compound  symmetry  case  functional  result
B2 CoAl  Pm-3m  (211) surface  DFT-r2SCAN  work function 4.57 eV
sillimanite (Al<sub>2</sub>SiO<sub>5</sub>)  -  (010) face  DFT-r2SCAN  surface energy 0.77 J/m2
Mg<sub>6</sub>Se<sub>5</sub>S(10-10) surface  P31m  -  DFT-r2SCAN  surface energy 0.52 J/m2
PrPd2Ga  Pnma  -  DFT-r2SCAN  volume 19.4 Å³/atom
Ni2Mo3O8  P63mc  -  r2SCAN+U, with HSE06's ε∞  largest coupling of a longitudinal thickness vibration 1.2 %; largest longitudinal piezoelectric voltage coefficient 68.2 mV m/N; largest harvesting figure e31,f²/ε 5.6 GPa; largest coupling of a shear thickness vibration 7.6 %
Fe<sub>2</sub>Co<sub>3</sub>Ga  P-3m1  -  DFT-r2SCAN  volume 11.4 Å³/atom
La<sub>2</sub>InSi<sub>2</sub>  Pbam  -  r2SCAN+rVV10  net moment 0.00 μB/atom
TaMn  Pm-3m  (111) surface, no spin  DFT-r2SCAN  surface energy 3.74 J/m2
Na<sub>2</sub>ZnSi<sub>3</sub>O<sub>8</sub>  P2<sub>1</sub>  -  G₀W₀@r2SCAN (with r2SCAN's spin-orbit coupling added)  theoretical least direct gap by G0W0 with spin-orbit coupling 7.51 eV; theoretical excess of the least direct gap over the band gap by G0W0 with spin-orbit coupling 0.02 eV
Ba<sub>3</sub>Pd<sub>6</sub>In<sub>5</sub>  Immm  -  anisotropic Eliashberg theory in r2SCAN  superconducting temperature by anisotropic Eliashberg theory in r2SCAN, with any correction for spin-orbit coupling 0.9 K
Mg<sub>3</sub>SeS<sub>2</sub>(010) surface  Cc  atoms: as cut  DD-RSH-CAM, as a correction to r2SCAN  ionisation energy by DD-RSH-CAM 6.54 eV; electron affinity by DD-RSH-CAM 1.46 eV
Mg3WO6  P21/c  -  DFT-HSE06  theoretical band gap 4.65 eV